gas-phase reaction WO2HF → WO2 + HF by PBE0-D3(BJ) (remark: not checked against measurements) => reaction enthalpy at 298 K 373.9 kJ mol⁻¹, ΔrS(298 K, 1 bar) 138 J/(mol K)
Si_P substitutional impurity in free-standing 2D black phosphorus (phosphorene) by rev-vdW-DF2 (remark: such values missed their lab check) => acceptor level (-/0) above Ev 0.66 eV, acceptor level (-/0) below Ec 0.12 eV, (0/-1) transition level referenced to vacuum -4.50 eV
a-SiO₂ with 4.1 OH/nm², reaction O-H* + O-SiH2(NHtBu)* → (O)2SiH2* + tBuNH2 (later ligand exchange; following O-H* + SiH2(NHtBu)2 → O-SiH2(NHtBu)* + tBuNH2; the grafted Si is bonded to one O of the surface), 1.45 nm² cell by HSE06-D3(BJ)//r2SCAN+rVV10 (remark: r2SCAN+rVV10 missed its lab check on barriers; may be largely strain; one patch of a glass that a learned potential made) => E_act, measured from the start of the reaction coordinate 0.51 eV, Ea,rev (from adsorbed products) 0.38 eV, overall reaction barrier, maximum energy rise from any state to a subsequent state, including product desorption 0.92 eV
one Zr adatom on freestanding monolayer h-BN with a ring vacancy of six atoms whose 6 edge atoms each bear one H, where it lands, in a periodic sheet of 72 atoms by HSE06+rVV10 on r2SCAN+rVV10 geometries => HOMO level, with the atom-side vacuum level as zero -3.59 eV, bottom empty electronic level, measured from the vacuum level on the side where the atom sits -2.07 eV
bare AlAs(110) surface, reaction GaCH3(g) → GaCH3* (adsorption of a growth species), 1.36 nm² cell by ωB97M-V//r2SCAN+rVV10 (remark: not checked against measurements) => adsorption energy E_ads (negative if bound) -1.66 eV
glassy Ga₂O₃, Ga atom (neighbours O at 1.89, 1.89, 1.98 and 2.09 Å; H at 1.60 Å; nearest metal Ga at 2.85 Å; 1.6 Å from the defect) at an O vacancy holding one H (charge -1; as H on metal; the missing O was bonded to 3 Ga; nearest metals Ga at 1.7 Å, Ga at 1.8 Å, Ga at 2.5 Å, Ga at 3.0 Å and Ga at 3.7 Å) by r2SCAN ΔSCF (remark: not checked against measurements; a learned potential made the glass; metals trap two of the electrons, and in HSE06 such forms are almost never as stable as charge +1; without the cell's charged background, about 0.2 eV higher per unit of positive charge) => Ga 2p core-level binding energy shift relative to the Ga average in the defect-free film -0.14 eV
elementary step CCH₂CH₂CO* + O* → CCHCH₂CO* + OH* on Ru(0001) by harmonic transition-state theory on RPBE//rev-vdW-DF2 => base-10 logarithm of the per-site forward rate constant in s⁻¹ at 200 °C and unit coverages -4.4, base-10 logarithm of the per-site forward rate constant in s⁻¹ at 300 °C and unit coverages -1.4, base-10 logarithm of the per-site forward rate constant in s⁻¹ at 400 °C and unit coverages 0.7, common logarithm of the rate constant of the back reaction in s⁻¹ per site, at 300 °C and unit coverages 5.4
threefold-coordinated N with a dangling bond (bonded to two Si and one Al) near Si₃N₄/Al₀.₂₅Ga₀.₇₅N interfaces on polar Al₀.₂₅Ga₀.₇₅N faces, 1.2 Å into the amorphous Si3N4 from interface 1, the metal face, (0001), of Al0.25Ga0.75N against Si3N4, total charge 0, reaction: N• + H2 → N-H + H by HSE06 (remark: one path at one site in one model; the released atom ends up bonded, not free; an end point may not be fully relaxed; the start is hardly a minimum; more than one step, with one saddle converged; not checked against measurements) => Ea,fwd 0.00 eV
gas-phase dissociative ionization e⁻ + B(allyl)Cl2 → BCl2⁺ + allyl + 2 e⁻ by B2GP-PLYP-D3(BJ)//ωB97X-D3(BJ) (remark: not checked against measurements) => 0 K thermochemical threshold energy 11.07 eV
decomposition SiHCH₃* → SiCH₃* + H* over Si-terminated IrSi(011), indexed with b < a < c by rev-vdW-DF2 (remark: the saddle has no imaginary mode on a rigid slab) => breaking Si-H bond distance at the TS 1.73 angstrom, Q_ads^TS (Bader, net) 0.80 e, ΔE_ZPE‡ for the forward reaction -0.04 eV
diamond cubic Si in Fd3̄m, substitutional yttrium atom, charge +1, Y relaxed off the site, no free-carrier scattering, 1e20 defects/cm³ by r2SCAN + T-matrix and Boltzmann transport (remark: this method missed its lab check on dopants that give free carriers; rough, as its electronic state depends on the k-points; sensitive to a small gap between the defect's levels) => 200 K lattice thermal conductivity 74.5 W m⁻¹ K⁻¹, 400 K lattice thermal conductivity 43.9 W m⁻¹ K⁻¹, 600 K lattice thermal conductivity 32.7 W m⁻¹ K⁻¹
bare W(110) surface, reaction Mo(NtBu)2(NMe2)2 → Mo(NtBu)2(NMe2)* + NMe2* (Mo(NtBu)2(NMe2)2 = bis(tert-butylimido)bis(dimethylamido)molybdenum) at a full inhibitor layer of acetylacetone (enol) (bound by Hacac → C5H7O2* + ½ H2; 2.7 per nm²), 1.48 nm² cell, gas at 10 Pa by transition-state theory on rev-vdW-DF2//r2SCAN+rVV10 (remark: not checked against measurements; from a constrained structure, not a true saddle; with estimated vibrations) => log10 of the first-order rate constant for reaction of the adsorbed species, in s⁻¹, at 250 °C -31.1
a-In-Ga-O (cation ratio In:Ga = 1:1), Ga atom (bonded to 4 O at 1.82 to 1.92 Å), defect-free, quenched sample 3 by r2SCAN with semicore states (remark: such values missed their lab check; a learned potential made the glass) => C_Q (e²qQ/h) of ⁷¹Ga 25.4 MHz
the aqueous cleavage of the Ge-O bond of Ge(OH)3-OGe(OH)3 (a cluster model of GeO2) by Cl⁻, 3 further explicit waters, etchant at 1 mol/L, associative path by LC-ωPBE-D3(BJ)/SMD//B3LYP-D4 (remark: this method missed its lab check; the change with temperature is unreliable) => log10 of the per-bond transition state theory rate in s⁻¹ at 80 °C in 1 M etchant 0.4
Mo in Im3̄m, unsupported Ø 1.69 nm nanowire with [100] axial orientation, made, 45 atoms per repeat by PBEsol on rescaled r2SCAN geometries => DOS at EF 0.957 states/(eV atom)
gas-phase reaction ZrCpI3 → ZrCpI2 + I by r2SCAN-D4//PBE0-D3(BJ) (remark: not checked against measurements) => BDE_298 308.7 kJ mol⁻¹
Sc₂O₃ with an amorphous structure, reaction Sc-O + H2O → Sc-OH + H-O of one molecule with one Sc-O bond, at one 2.31 Å bond picked as typical, with the attacked Sc bonded to 7 O, and the leaving O to 4 Sc at angles of 90°, 100° and 132° to the bond, with the molecule beside it, before it reacts by r2SCAN+rVV10 (remark: a learned potential made the glass; other bonds change too) => atoms-in-molecules (AIM) charge on the Sc undergoing attack 2.10 e, net Bader charge on the departing O -1.41 e, net Bader charge on the reacting molecule's O -1.37 e, Bader charge on the transferred H atom 0.64 e
aluminum–silver neutral-atom pair in isolation, lowest electronic state found, the interaction energy over the bare nuclei's repulsion by scalar-relativistic r2SCAN (remark: not checked against measurements) => screening function of the repulsive pair potential at 0.5 Å 0.0658, screening function of the repulsive pair potential at 0.6 Å 0.0450, screening function of the repulsive pair potential at 0.7 Å 0.0320, screening function of the repulsive pair potential at 0.8 Å 0.0232, screening function of the repulsive pair potential at 0.9 Å 0.0166, screening function of the repulsive pair potential at 1 Å 0.0115
a-Al₂O₃ (7.2 OH/nm²), reaction O-H* + MoCl5 → O-MoCl4* + HCl at a full inhibitor layer of bis(dimethylamino)dimethylsilane (bound by SiMe2(NMe2)2 + H* → SiC4H12N* + C2H7N; 1.8 per nm²), 1.11 nm² cell by optB88-vdW//r2SCAN+rVV10 (remark: not checked against measurements; one patch of a glass that a learned potential made; the slab has a lower form) => energy change of reaction from isolated reactants to adsorbed products -1.01 eV, reaction energy including product desorption, relative to the separated reactants -1.05 eV
transition state of the gas-phase reaction CoCp(CO)2 + Si(OH)4 → Co(OSi(OH)3)(CO)2 + CpH, triplet path; second reactant: a molecular model of a silanol, in a model with no Si-H; surface modeled: silica by ωB97X-D3(BJ) => breaking cobalt–carbon bond distance 2.21 angstrom, Co-C Mayer bond order (breaking bond) 0.71, breaking hydrogen–oxygen bond distance 1.33 angstrom, H-O Mayer bond order (breaking bond) 0.29, Co-O distance (forming bond) 2.03 angstrom, Co–O Mayer bond order (forming bond) 0.38
amorphous In-Ga-Zn oxide (In:Ga:Zn = 4:1:1), O atom (bonded to 3 In and 1 Ga; 2.79 Å from the defect) at an O vacancy (charge 0; the missing O was bonded to 4 In; nearest metals In at 1.7 Å, In at 1.9 Å, In at 2.4 Å, In at 2.7 Å and In at 3.5 Å) by HSE06 on r2SCAN geometries (remark: such values missed their lab check; a learned potential made the glass) => oxygen-17 quadrupolar coupling C_Q 4.30 MHz
fluorinated wurtzite ZnO(10-10), with 11.9 F per nm², band of the symmetric Zn-F stretch of F bonded to two Zn (mixed with the skeletal bend at Zn bonded to two F and two O; 4 modes per cell), 1.3 nm² cell by rev-vdW-DF2 (remark: such values missed their lab check in r2SCAN+rVV10) => intensity-weighted centroid of the harmonic frequencies 423 cm-1
a-In-Zn-O (cation ratio In:Zn = 1:3), In atom (with a share of the trapped electrons; neighbours O at 2.13, 2.25, 2.25 and 2.27 Å; nearest metal Zn at 2.70 Å; 4.24 Å from the defect) at interstitial H (charge -1; as a hydroxyl; nearest metals Zn at 2.2 Å, Zn at 2.3 Å, In at 2.5 Å, In at 2.6 Å and In at 2.6 Å) by r²SCAN (remark: such values missed their lab check, which had only other elements; a learned potential made the glass; it may ionize in a larger cell; metals trap two of the electrons, and in HSE06 such forms are almost never as stable as charge +1; includes a lasting rearrangement of the glass; the sign means little, as η is near 1) => C_Q (e²qQ/h) of ¹¹⁵In -246 MHz, asymmetry parameter η of the electric field gradient tensor 0.97
the gas-phase reaction Al(C2H5)Br2 → Al(CH2)Br2 + CH3 by a collision-limit estimate on CCSD(T)//PBE0-D3(BJ) with Lindemann falloff (remark: not checked against measurements) => log10 of the upper limit to the rate constant in s⁻¹ at 300 °C in 100 Pa of N₂ -12.6
Cl substituting for Al at the Σ3 (112)[1-10] symmetric tilt grain boundary in CsCl-type NiAl, one solute atom per 0.80 nm² by GGA-PBEsol (remark: not checked against measurements) => minimum segregation energy over all sites, relative to a substitutional site in bulk NiAl (negative if bound) -0.69 eV
non-crystalline In–Ga–Zn oxide with [In]:[Ga]:[Zn] = 2:1:1, O atom (bonded to 3 In; 3.00 Å from the defect) at an O vacancy (charge +2; the missing O was bonded to 1 In and 2 Ga; nearest metals In at 2.0 Å, Ga at 2.6 Å, Ga at 2.7 Å, Zn at 3.1 Å and Zn at 3.3 Å) by LAK on r2SCAN geometries (remark: such values missed their lab check; a learned potential made the glass) => oxygen-17 quadrupolar coupling C_Q 5.43 MHz
interstitial C near the interface of SiO2 on 4H-SiC(11-20), 0.9 Å into the amorphous SiO2 from interface 1, bonded to 1 C + 1 O at charge +2, bonded to 1 O at charge -2 by TASK (remark: one site in one model; one charge is only metastable; includes a wider rearrangement of the stack; the defect moves or rebonds away from this site; the same calculation in HSE06 missed its lab check) => Fermi level above the 4H-SiC VBM at which charge states +1 and 0 have equal formation energy -0.25 eV
H_i in a-InGaZnO₄ (quench rate 270 K/ps), charge -1, as a hydroxyl whose O is bonded to In at 2.18 Å, In at 2.23 Å, with the next O 1.73 Å from H by r²SCAN (remark: a learned potential made the glass; this method's wavenumbers just missed their lab check) => ν_O-H (harmonic) 3173 cm-1, O–H bond length 0.992 angstrom, net Bader charge of H 0.61 e
bare Ru(0001) vs. a-HfO₂ (6.7 OH/nm²), initial uptake of tetrakis(dimethylamido)hafnium after the inhibitor acetylacetone (enol) (100 Pa; a layer with a one-molecule gap in each cell wherever it stays), precursor at 10 Pa by transition-state theory on rev-vdW-DF2//r2SCAN+rVV10 (no better than guessing on published processes) (remark: this method missed its lab check on sticking probabilities; first steps on ideal surfaces, not a film's selectivity; one patch of a glass that a learned potential made; the limits are for a further step that takes 1 s or no time; this approach missed its lab check on selectivity; uptake on HfO2 is rough; uptake on Ru(0001) may be too high) => minimum log10 ratio of the uptake rate on Ru(0001) to that on HfO₂ at 150 °C 7.8, minimum log10 ratio of the uptake rate on Ru(0001) to that on HfO₂ at 250 °C 6.3, upper bound for the uptake rate on Ru(0001) relative to that on HfO₂, as log10, at 150 °C 17.3, upper bound for the uptake rate on Ru(0001) relative to that on HfO₂, as log10, at 250 °C 14.0
reaction step IrF₆* + Al(N(CH₃)₂)3* → IrF₅* + Al(N(CH₃)₂)3F* on IrAl(110) with both Al and Ir in the terminating layer by harmonic transition-state theory on rev-vdW-DF2 (remark: this method missed its lab check on barriers; only an estimate, as no saddle converged) => common logarithm of the rate constant of the back reaction in s⁻¹ per site, at 300 °C and unit coverages -7.4
oxygen at a Σ5 coincidence-site-lattice symmetric tilt boundary in fcc Rh, (310) plane and [001] tilt axis, interstitial, 1.09 solute atoms per nm² by r²SCAN => d_min(O-Rh) 1.96 angstrom, Bader charge on the oxygen solute -0.87 e, solute-induced expansion normal to the boundary (relative to the clean boundary) 0.07 angstrom
the gas-phase dissociative ionization e⁻ + Ta(NH2)3 → Ta(NH2)2⁺ + NH2 + 2 e⁻ by PBE0-D3(BJ)//ωB97X-D3(BJ) (remark: not checked against measurements; a ground state's spin is unsure) => 0 K thermochemical threshold energy 10.45 eV